Simulation summary

## low-density a-InGaZnO4 (ρ = 4.75 g/cm³), O atom (bonded to 2 Ga and 1 Zn; 3.01 Å from the defect) at an O vacancy holding one H (charge +1; as H on metal; the missing O was bonded to 2 Ga and 1 Zn; nearest metals Ga at 1.7 Å, Ga at 1.9 Å, Zn at 2.3 Å, Ga at 3.6 Å and In at 3.8 Å)
r²SCAN results
remark: not checked against measurements; a learned potential made the glass; without the cell's charged background, about 0.2 eV higher per unit of positive charge; with the core hole its sign may differ
initial-state O 1s binding-energy shift (relative to its element's mean in the defect-free film): -0.02 eV
initial-state O 1s binding-energy shift (relative to the same atom without the defect): -0.15 eV